the aqueous cleavage of the Si-Si bond of SiF3-SiH2OH (a cluster model of silicon) by HF2⁻, 3 further explicit waters, etchant at 1 mol/L, associative path
functional: ωB97M-V/SMD//B3LYP-D4
remark: this method missed its lab check
electronic reaction energy from the separated reactants to the third intermediate, bond broken, new group on the center: -60.4 kJ mol⁻¹
electronic energy of the fourth transition state relative to the separated reactants (Si-O forms): -43.9 kJ/mol
electronic energy of the fourth intermediate relative to the separated reactants (with the bond broken and a new group on the center): -82.2 kJ/mol
electronic energy of the fifth transition state relative to the separated reactants (3 H transfers): -54.8 kJ/mol
electronic energy change from the isolated reactants to the product complex: -254.5 kJ mol⁻¹

the aqueous cleavage of the Si-O bond of Si(CH3)(OH)2-OSi(OH)3 (a cluster model of a low-k organosilicate) by HF2⁻ with NH4⁺, 3 further explicit waters, etchant at 1 mol/L, its parts already together, associative path
functional: ωB97M-V/SMD//B3LYP-D4
remark: this method missed its lab check
electronic energy change from the isolated reactants to intermediate 3 (adduct): -38.9 kJ mol⁻¹
ΔE_elec of TS4 (Si–O cleavage) vs. separated reactants: -37.8 kJ mol⁻¹
electronic energy change from the isolated reactants to the product complex: -65.4 kJ mol⁻¹